Q: What does DFT (PBEsol) give for Tl3NbO4 [Imm2] (at 4 GPa) (remark: without LO-TO splitting)?
A: The top optical phonon is 837 cm⁻¹.

Task: estimate the DFT (r2SCAN) result for BaPb2F6 [Immm] (at 5 GPa).
Answer: lattice constant a 4.178 Å, lattice constant b 5.892 Å, lattice constant c 12.46 Å, density 7.211 g/cm³, mean distance to the nearest neighbour 2.520 Å and shortest distance from Pb to its first shell of neighbours 2.506 Å

Q: What does DFT (PBEsol) give for GaAl2N3 [Imm2]?
A: The lowest optical phonon at the zone centre (negative if imaginary) is 211.2 cm⁻¹, the mean lattice thermal conductivity at 300 K is 105.2 W/(m K) and the mean lattice thermal conductivity at 300 K with a single isotope of each element is 110.0 W/(m K).

Task: estimate the DFT-LDA result for In2Te [C2/m] (-1.5% biaxial strain in the (001) plane).
Answer: volume 28.0 Å³ per atom

In experiments on CuInS2 (chalcopyrite, I-42d) at ambient pressure, the thermal conductivity is 0.037 W/(cm K).
Q: What does DFT (r2SCAN) give for chalcopyrite CuInS2 [I-42d] (at 3 GPa)?
A: The lowest optical phonon at the zone centre (negative if imaginary) is 70.26 cm⁻¹, the mean lattice thermal conductivity at 300 K is 10.58 W/(m K), the lattice thermal conductivity across the c axis at 300 K is 10.29 W/(m K), the lattice thermal conductivity along the c axis at 300 K is 11.17 W/(m K) and the mean lattice thermal conductivity at 300 K with a single isotope of each element is 10.64 W/(m K).

Task: estimate the HISS result for Ca2Co2BSi [Immm].
Answer: density of states within about 0.2 eV of the Fermi level 0.306 states/eV per atom

Q: What does DFT (r2SCAN) give for Mg2ZnHg3Se3Te3 [Cm]?
A: The hole mass (harmonic mean over directions) is 0.142 m_e.

Q: What does PET-OMAD-S (machine-learned potential) give for ZnV4GaC2 [P-6m2]?
A: The shear modulus (Hill average) is 101.5 GPa, the Young's modulus (Hill average) is 252.1 GPa, the elastic constant C11 is 289.1 GPa, the elastic constant C12 is 97.50 GPa, the elastic constant C13 is 103.3 GPa and the elastic constant C33 is 281.7 GPa.

Task: estimate the hybrid DFT (HSE06) result for Mg4AuAl [I422].
Answer: energy of formation -0.24 eV per atom

Q: What does PET-OMAD-S (machine-learned potential) give for SrZrN2 [R-3m]?
A: The volume is 14.2 Å³ per atom.

Task: estimate the hybrid DFT (HSE06) result for CsRbLi3I5 [Cm].
Answer: calculated smallest direct gap 4.851 eV

Q: What does DFT (PBEsol) give for BaCdSe2 [P63/mmc]?
A: The elastic constant C13 is 36.01 GPa, the elastic constant C33 is 86.95 GPa, the elastic constant C44 is 19.14 GPa, the Poisson's ratio (Hill average) is 0.349, the longitudinal speed of sound in a polycrystal is 3.497 km/s and the transverse speed of sound in a polycrystal is 1.685 km/s.

Q: What does DFT (r2SCAN) give for wolframite-type MgWO4 [P2/c] (+1% biaxial strain in the (001) plane)?
A: The energy relative to the unstrained cell is 1.753 meV/atom and the mean in-plane stress, positive in tension is 2.523 GPa.

Task: estimate the PET-OMat-S (machine-learned potential) result for InTi2C [R3m].
Answer: lowest optical phonon at the zone centre (negative if imaginary) 86.50 cm⁻¹

Q: What does DFT (r2SCAN) give for CsRbMg3SiAs4 [P2] (remark: doubtful)?
A: The mean electron mass is 0.45 electron masses.

Task: estimate the TPSS result for Zr2CAs [R3m] (on the lattice of Ti2CAs).
Answer: density of states within about 0.2 eV of the Fermi level 0.539 states/eV per atom and mean Fermi velocity 4.494 10⁵ m/s